First-principles data

| crystal | symmetry | theory | average Fermi velocity [10⁵ m/s] |
|---|---|---|---|
| BiTe | Fm-3m | HSE | 12.27 |